DFT results

TASK on r2SCAN geometries gives ZnO (P63mc) with As on 1.39% of the Zn sites (5.9×10²⁰ cm⁻³) (periodic array of neutral dopants, at the undoped r2SCAN lattice, site symmetry m, no spin-orbit coupling) (remark: not checked against measurements; another form is close in energy, and other methods may prefer it) a band velocity at the Fermi surface normalized to the undoped band's (corrected for the dopant array's band folding) of 0.95, an unfolded-band spectral weight at kF of 94 %, a projection of the band onto As atoms at the Fermi surface of 1.2 % and a band weight on replaced host atom (undoped, at FS) of 0.7 %.
LAK on r2SCAN+rVV10 geometries gives 2H-MoTe2 (P63/mmc) with a substitutional Se_Te density of 2.6×10²⁰ cm⁻³ (1% of the Te sublattice) (bulk layered material, ordered neutral dopants, lattice constants fixed at pristine r2SCAN+rVV10 values, SOC neglected) (remark: not checked against measurements) a conduction band velocity normalized to the undoped band's at the level one electron per dopant would reach (corrected for the dopant array's band folding) of 1, a retained spectral weight (unfolded conduction band, at the level for 1 electron/dopant) of 100 %, a Se-derived fraction of the conduction band (CB) at the nominal Fermi level for one electron per impurity of 0.1 % and a replaced-atom character of the undoped conduction band at the energy corresponding to a filling of one electron per dopant of 0.2 %.
LAK on r2SCAN geometries gives Zn2SnO4 (P4122) doped with 1.5×10^21 cm^-3 Zr on Sn sites (12.5% substitution) (neutral dopants arranged periodically, fixed undoped r2SCAN cell, without spin-orbit interaction) (remark: not checked against measurements) a conduction band velocity normalized to the undoped band's at the level one electron per dopant would reach (corrected for the dopant array's band folding) of 1, a retained spectral weight (unfolded conduction band, at the level for 1 electron/dopant) of 94 %, a Zr-derived fraction of the conduction band (CB) at the nominal Fermi level for one electron per impurity of 0.9 % and a replaced-atom character of the undoped conduction band at the energy corresponding to a filling of one electron per dopant of 2.8 %.
LAK on r2SCAN geometries gives Lu-doped ZnO (P63mc, 1.39% of Zn sites substituted, 5.9×10²⁰ cm⁻³) (neutral dopants arranged periodically, fixed undoped r2SCAN cell, without spin-orbit interaction) (remark: not checked against measurements) a band velocity at the Fermi surface normalized to the undoped band's (corrected for the dopant array's band folding) of 1, an unfolded-band spectral weight at kF of 99 %, a projection of the band onto Lu atoms at the Fermi surface of 0.8 % and a band weight on replaced host atom (undoped, at FS) of 0.7 %.
HSE06 on r2SCAN geometries gives orthorhombic Pmc2₁ MgZnO2 with Hf at 1.3×10²¹ cm⁻³ on 6.25% of Mg sites (chemically ordered alloy, periodic neutral impurities, r2SCAN lattice of the undoped host, spin-orbit coupling neglected) (remark: not checked against measurements) a band velocity at the Fermi surface normalized to the undoped band's (corrected for the dopant array's band folding) of 1.04, an unfolded-band spectral weight at kF of 87 %, a projection of the band onto Hf atoms at the Fermi surface of 3.3 % and a band weight on replaced host atom (undoped, at FS) of 0.6 %.
LAK on r2SCAN geometries gives AlP (F-43m) with Ge on 1.56% of the Al sites (3.8×10²⁰ cm⁻³) (periodic array of neutral dopants, at the undoped r2SCAN lattice, no spin-orbit coupling) (remark: not checked against measurements; dopant states pin the Fermi level, so the carrier count is an estimate) a band velocity relative to the undoped band's (corrected for the array's band folding, conduction band, at the level that 0.5 electrons per dopant would reach) of 0.97, a spectral weight kept by the unfolded band (conduction band, at the level that 0.5 electrons per dopant would reach) of 79 %, a share of the band on Ge (conduction band, at the level that 0.5 electrons per dopant would reach) of 11 % and a share of the band on the replaced atom before doping (conduction band, at the level that 0.5 electrons per dopant would reach) of 0.8 %.
LAK on r2SCAN geometries gives monoclinic β-Ga2O3 (C2/m) with 4.17% of the Ga atoms replaced by Ta (1.6×10²¹ cm⁻³) (ordered neutral dopants, site CN = 6 (O neighbors), undoped-host lattice (r2SCAN), site sym. m, w/o SOC) (remark: not checked against measurements) a band velocity at the Fermi surface normalized to the undoped band's (corrected for the dopant array's band folding) of 0.96, an unfolded-band spectral weight at kF of 95 %, a projection of the band onto Ta atoms at the Fermi surface of 2.4 % and a band weight on replaced host atom (undoped, at FS) of 2.1 %.
TASK on r2SCAN geometries gives α-Ga2O3 (R-3c) doped with Al on 6.25% of the Ga sites (2.6×10²¹ cm⁻³) (neutral dopants arranged periodically, fixed undoped r2SCAN cell, without spin-orbit interaction) (remark: not checked against measurements) a conduction band velocity normalized to the undoped band's at the level one electron per dopant would reach (corrected for the dopant array's band folding) of 0.99, a retained spectral weight (unfolded conduction band, at the level for 1 electron/dopant) of 98 %, an Al-derived fraction of the conduction band (CB) at the nominal Fermi level for one electron per impurity of 0.6 % and a replaced-atom character of the undoped conduction band at the energy corresponding to a filling of one electron per dopant of 3.3 %.
HSE06 on r2SCAN geometries predicts that Y-doped GaN (P63mc, 2.78% of Ga sites substituted, 1.2×10²¹ cm⁻³) (neutral dopants arranged periodically, fixed undoped r2SCAN cell, without spin-orbit interaction) (remark: not checked against measurements) has a conduction band velocity normalized to the undoped band's at the level one electron per dopant would reach (corrected for the dopant array's band folding) of 0.99, a retained spectral weight (unfolded conduction band, at the level for 1 electron/dopant) of 96 %, an Y-derived fraction of the conduction band (CB) at the nominal Fermi level for one electron per impurity of 1.2 % and a replaced-atom character of the undoped conduction band at the energy corresponding to a filling of one electron per dopant of 1.0 %.
LAK on r2SCAN geometries predicts that GaSb (F-43m) with Be on 1.56% of the Ga sites (2.7×10²⁰ cm⁻³) (periodic array of neutral dopants, at the undoped r2SCAN+rVV10 lattice, no spin-orbit coupling) (remark: not checked against measurements) has a band velocity at the Fermi surface normalized to the undoped band's (corrected for the dopant array's band folding) of 0.99, an unfolded-band spectral weight at kF of 99 %, a projection of the band onto Be atoms at the Fermi surface of 0.4 % and a band weight on replaced host atom (undoped, at FS) of 0.4 %.
r2SCAN predicts that InSb:Te (F-43m, N_Te = 4.5×10²⁰ cm⁻³, 3.12% of Sb sites) (periodic impurity array (q = 0), undoped r2SCAN+rVV10 latt. params., w/o SOC) (remark: not checked against measurements) has a band velocity at the Fermi surface normalized to the undoped band's (corrected for the dopant array's band folding) of 0.98, an unfolded-band spectral weight at kF of 97 %, a projection of the band onto Te atoms at the Fermi surface of 2.4 % and a band weight on replaced host atom (undoped, at FS) of 1.4 %.
r2SCAN predicts that ZnTe:Al (F-43m, N_Al = 5.6×10²⁰ cm⁻³, 3.12% of Zn sites) (periodic impurity array (q = 0), undoped r2SCAN+rVV10 latt. params., w/o SOC) (remark: not checked against measurements) has a band velocity at the Fermi surface normalized to the undoped band's (corrected for the dopant array's band folding) of 0.98, an unfolded-band spectral weight at kF of 96 %, a projection of the band onto Al atoms at the Fermi surface of 7.4 % and a band weight on replaced host atom (undoped, at FS) of 1.7 %.
LAK on r2SCAN geometries gives F-43m BAs with [C_As] = 1.1×10²¹ cm⁻³ (3.12% of As sites) (neutral dopants arranged periodically, fixed undoped r2SCAN cell, without spin-orbit interaction) (remark: not checked against measurements) a band velocity at the Fermi surface normalized to the undoped band's (corrected for the dopant array's band folding) of 0.98, an unfolded-band spectral weight at kF of 97 %, a projection of the band onto C atoms at the Fermi surface of 1.7 % and a band weight on replaced host atom (undoped, at FS) of 1.7 %.
r2SCAN predicts that P-doped GaN (P63mc, 6.25% of N sites substituted, 2.7×10²¹ cm⁻³) (neutral dopants arranged periodically, fixed undoped r2SCAN cell, without spin-orbit interaction) (remark: not checked against measurements) has a conduction band velocity normalized to the undoped band's at the level one electron per dopant would reach (corrected for the dopant array's band folding) of 1.01, a retained spectral weight (unfolded conduction band, at the level for 1 electron/dopant) of 81 %, a P-derived fraction of the conduction band (CB) at the nominal Fermi level for one electron per impurity of 0.9 % and a replaced-atom character of the undoped conduction band at the energy corresponding to a filling of one electron per dopant of 4.1 %.
LAK on r2SCAN geometries predicts that InAs (F-43m) with Mn on 3.12% of the In sites (5.6×10²⁰ cm⁻³) (periodic array of neutral dopants, at the undoped r2SCAN+rVV10 lattice, no spin-orbit coupling) (remark: not checked against measurements) has a band velocity at the Fermi surface normalized to the undoped band's (corrected for the dopant array's band folding) of 0.95, an unfolded-band spectral weight at kF of 83 %, a projection of the band onto Mn atoms at the Fermi surface of 7.8 % and a band weight on replaced host atom (undoped, at FS) of 0.8 %.
HSE06 on r2SCAN+rVV10 geometries predicts that 2H-MoS2 (P63/mmc) with 6.25% of the S atoms replaced by Te (2.3×10²¹ cm⁻³) (bulk layered material, ordered neutral dopants, lattice constants fixed at pristine r2SCAN+rVV10 values, SOC neglected) (remark: not checked against measurements) has a conduction band velocity normalized to the undoped band's at the level one electron per dopant would reach (corrected for the dopant array's band folding) of 1.11, a retained spectral weight (unfolded conduction band, at the level for 1 electron/dopant) of 89 %, a Te-derived fraction of the conduction band (CB) at the nominal Fermi level for one electron per impurity of 4.0 % and a replaced-atom character of the undoped conduction band at the energy corresponding to a filling of one electron per dopant of 1.8 %.
LAK on r2SCAN geometries gives crystalline InAlP2 (P-4m2) with 6.8×10²⁰ cm⁻³ of Zn impurities at 6.25% In-site occupancy (chemically ordered alloy, periodic neutral impurities, r2SCAN lattice of the undoped host, spin-orbit coupling neglected) (remark: not checked against measurements) a band velocity at the Fermi surface normalized to the undoped band's (corrected for the dopant array's band folding) of 0.99, an unfolded-band spectral weight at kF of 94 %, a projection of the band onto Zn atoms at the Fermi surface of 3.2 % and a band weight on replaced host atom (undoped, at FS) of 1.1 %.
HSE06 on r2SCAN geometries predicts that wurtzite CdS (P63mc) with Br on 6.25% of the S sites (1.2×10²¹ cm⁻³) (periodic array of neutral dopants, at the undoped r2SCAN+rVV10 lattice, no spin-orbit coupling) (remark: not checked against measurements) has a band velocity at the Fermi surface normalized to the undoped band's (corrected for the dopant array's band folding) of 1.01, an unfolded-band spectral weight at kF of 96 %, a projection of the band onto Br atoms at the Fermi surface of 3.1 % and a band weight on replaced host atom (undoped, at FS) of 3.4 %.
LAK on r2SCAN geometries predicts that GaSb:Sn (F-43m, N_Sn = 5.5×10²⁰ cm⁻³, 3.12% of Sb sites) (periodic impurity array (q = 0), undoped r2SCAN+rVV10 latt. params., w/o SOC) (remark: not checked against measurements) has a band velocity at the Fermi surface normalized to the undoped band's (corrected for the dopant array's band folding) of 1.01, an unfolded-band spectral weight at kF of 92 %, a projection of the band onto Sn atoms at the Fermi surface of 5.1 % and a band weight on replaced host atom (undoped, at FS) of 2.4 %.
TASK on r2SCAN geometries predicts that BAs (F-43m) with Se on 6.25% of the As sites (2.3×10²¹ cm⁻³) (periodic array of neutral dopants, at the undoped r2SCAN lattice, no spin-orbit coupling) (remark: not checked against measurements) has a band velocity at the Fermi surface normalized to the undoped band's (corrected for the dopant array's band folding) of 0.98, an unfolded-band spectral weight at kF of 91 %, a projection of the band onto Se atoms at the Fermi surface of 8.3 % and a band weight on replaced host atom (undoped, at FS) of 3.5 %.
HSE06 on r2SCAN+rVV10 geometries predicts that P-3m1 HfS2 doped with 1.7×10^21 cm^-3 Br on S sites (5.56% substitution) (bulk layered material, ordered neutral dopants, lattice constants fixed at pristine r2SCAN+rVV10 values, SOC neglected) (remark: not checked against measurements) has a band velocity at the Fermi surface normalized to the undoped band's (corrected for the dopant array's band folding) of 0.97, an unfolded-band spectral weight at kF of 95 %, a projection of the band onto Br atoms at the Fermi surface of 0.8 % and a band weight on replaced host atom (undoped, at FS) of 1.4 %.
LAK on r2SCAN geometries gives anatase TiO2:Ta (I41/amd) with Ta_Ti on 3.12% of Ti sites, 9.1×10²⁰ cm⁻³ (neutral dopants arranged periodically, fixed undoped r2SCAN cell, without spin-orbit interaction) (remark: not checked against measurements) a band velocity at the Fermi surface normalized to the undoped band's (corrected for the dopant array's band folding) of 1, an unfolded-band spectral weight at kF of 99 %, a projection of the band onto Ta atoms at the Fermi surface of 1.0 % and a band weight on replaced host atom (undoped, at FS) of 3.0 %.
LAK on r2SCAN geometries predicts that tantalum-doped R3m InGaZnO4 with a dopant concentration of 1.4×10²¹ cm⁻³ (11.1% of the zinc sites) (periodically doped crystal, Ga and Zn segregated by layer, neutral dopants in a Cs configuration, cell held at the pristine r2SCAN size and shape, no spin-orbit interaction) (remark: not checked against measurements; another form is close in energy, and other methods may prefer it) has a band velocity at the Fermi surface normalized to the undoped band's (corrected for the dopant array's band folding) of 1, an unfolded-band spectral weight at kF of 95 %, a projection of the band onto Ta atoms at the Fermi surface of 1.9 % and a band weight on replaced host atom (undoped, at FS) of 1.2 %.
TASK on r2SCAN+rVV10 geometries predicts that 2H-WS2 (P63/mmc) with 6.25% of the S atoms replaced by Te (2.3×10²¹ cm⁻³) (bulk layered material, ordered neutral dopants, lattice constants fixed at pristine r2SCAN+rVV10 values, SOC neglected) (remark: not checked against measurements) has a conduction band velocity normalized to the undoped band's at the level one electron per dopant would reach (corrected for the dopant array's band folding) of 1.13, a retained spectral weight (unfolded conduction band, at the level for 1 electron/dopant) of 81 %, a Te-derived fraction of the conduction band (CB) at the nominal Fermi level for one electron per impurity of 2.4 % and a replaced-atom character of the undoped conduction band at the energy corresponding to a filling of one electron per dopant of 2.6 %.